DFT results

formula & space group & functional & result \\
\hline
YAuTe2 & P-421m & r2SCAN+rVV10 & nearest neighbours (Au–Te) 2.86 Å; nearest neighbours (Y–Te) 2.95 Å \\
PuSc2K3S6 & C2/m & DFT-r2SCAN & computed least direct gap 1.02 eV \\
YHfF7 & P21 & DFT-r2SCAN & electrons per atom (filled shells, Y 4d) 0.9; band centre from the valence band top (filled shells, Y 4d) -2.41 eV; electrons per atom (filled shells, Hf 5d) 1.4; band centre from the valence band top (filled shells, Hf 5d) -2.81 eV; electrons per atom (filled shells, F 2p) 5.6; band centre from the valence band top (filled shells, F 2p) -1.68 eV \\
InCdLiO3 & P21/m & r2SCAN shifted to the HSE06 gap & refractive index at long wavelengths 2.01; electronic permittivity 4.05; refractive index at 589 nm 2.08; birefringence at long wavelengths 0.035; birefringence at 589 nm 0.034; onset of direct absorption at 1 per μm 2.92 eV \\
antiperovskite Co3MgC & - & DFT-r2SCAN & shear modulus 107 GPa; Young's modulus 269 GPa; Poisson ratio 0.25; density 6.62 g/cm³; hydrostatic bulk modulus 183 GPa; universal anisotropy index 0.25 \\
Zn5NiLa2 & Cmcm & DFT-r2SCAN & unscreened plasma energy of free electrons 3.11 eV; least unscreened plasma energy over polarisations 2.53 eV; lowest plasmon 12.52 eV; plasmonic quality −ε1/ε2 at 633 nm 0.48; sunlight absorbed by an opaque piece 33 %; daylight through a 10 nm film 26 % \\
HfY2Ge2 & P4/mbm & DFT-r2SCAN & field gradient Vzz (Y) -2.39 ×10²¹ V/m²; field gradient's asymmetry (Y) 0.18; field gradient Vzz (Hf) 19.1 ×10²¹ V/m²; field gradient's asymmetry (Hf) 0.00; quadrupole coupling size (Hf) 1557 MHz; highest NQR line (Hf) 334 MHz \\
ZrNbTe3 & C2/m & r2SCAN+rVV10 & mean Bader basin volume (Zr) 15.2 Å³; mean Bader basin volume (Nb) 16.3 Å³; mean Bader basin volume (Te) 30.9 Å³ \\
Ga2TaHf2 & P4/mbm & DFT-r2SCAN & elastic constant (C11) 277 GPa; elastic constant (C12) 76.4 GPa; elastic constant (C13) 104 GPa; elastic constant (C33) 210 GPa; elastic constant (C44) 123 GPa; elastic constant (C66) 97.6 GPa \\
ZrB & Pnma & DFT-r2SCAN & resistivity times mean free path along worst axis 18.1 ×10⁻¹⁶ Ω m² \\
ZrMn2Se4 & P4122 & DFT-r2SCAN & site moments (Zr) -0.03 μB \\
NaBS4O14 & P21/c & DFT-r2SCAN & distance to the next valence band 0.00 eV \\
Cs2HF & R-3m & DFT-HSE06 & computed least direct gap 4.58 eV; computed band gap with spin-orbit coupling 4.37 eV \\
BaRh4Si4 & I4/m & DFT-r2SCAN & bulk modulus 143 GPa \\
MoTi3 & Immm & DFT-r2SCAN & elastic constant (C11) 233 GPa; elastic constant (C12) 103 GPa; elastic constant (C13) 88.6 GPa; elastic constant (C22) 202 GPa; elastic constant (C23) 103 GPa; elastic constant (C33) 193 GPa \\
GdK3Br3Cl3 & R3 & r2SCAN+rVV10 & shear modulus 5.3 GPa; Young's modulus 14.4 GPa; Poisson ratio 0.35; density 2.99 g/cm³; hydrostatic bulk modulus 14.9 GPa; universal anisotropy index 0.96 \\
C4H6CuO6 & P21/c & DFT-HSE06 & sizes of the largest moments within atomic spheres (Cu) 0.77 μB \\
W2CuHoO8 & P2/c & DFT-r2SCAN & mean electron effective mass 3.20 m_e \\
CdNpO8Te2 & C2/m & r2SCAN+rVV10 & electron mass (along b) 1.5 m_e \\
C5H5Cl2CuNO & P21/c & r2SCAN+rVV10 & nearest neighbours (H–C) 1.08 Å; nearest neighbours (N–C) 1.34 Å; nearest neighbours (N–O) 1.34 Å; nearest neighbours (Cu–O) 1.97 Å; nearest neighbours (Cu–Cl) 2.22 Å \\
Al2CuLi2 & R-3m & DFT-r2SCAN & mean Bader charge (Li) 0.83 e; mean Bader charge (Cu) -2.48 e; mean Bader charge (Al) 0.41 e \\
Al5InSr2Ba3 & P-6m2 & DFT-r2SCAN & states at the Fermi level per eV per atom of its element (Ba 5d) 0.63; states at the Fermi level per eV per atom of its element (Sr 4d) 0.42; states at the Fermi level per eV per atom of its element (In 5s) 0.005; states at the Fermi level per eV per atom of its element (In 5p) 1.53; states at the Fermi level per eV per atom of its element (Al 3p) 0.37 \\
Zn6La2Si3 & P-62m & DFT-r2SCAN & permittivity at 633 nm (ε1) 13; permittivity at 633 nm (ε2) 34 \\
IrLa3 & Pnma & DFT-r2SCAN & mean Bader basin volume (La) 31.1 Å³; mean Bader basin volume (Ir) 33.9 Å³ \\